Calculated properties

| Compound | System | Theory | Remark | Energy of reaction with all species adsorbed separately [eV] |
|---|---|---|---|---|
| elementary step cyclo[CCH2CH2CHCHCH2CHCH]* + O* -> cyclo[CCH2CH2CHCCH2CHCH]* + OH* on the Rh(100) surface | - | optB88-vdW//rev-vdW-DF2 | not checked against measurements | -0.25 |
| the reaction Zr(CH3)(Cp)* → Zr(CH3)* + (Cp)* on Al-terminated D023-ZrAl3(110) | - | optB88-vdW//rev-vdW-DF2 | this method puts whole depositions too far uphill | 1.48 |
| the reaction Ir(cod)* + O* → Ir(cyclo[CH2CH2CHCHCH2CHCHCH])* + OH* on Ir(100) | cod: 1,5-cyclooctadiene | RPBE//rev-vdW-DF2 | this method puts whole depositions too far uphill | 0.01 |
| reaction RuO(EtCp)* → RuO* + (EtCp)* on Ru(10-11) | - | r2SCAN+rVV10//rev-vdW-DF2 | this method puts whole depositions too far uphill | -0.45 |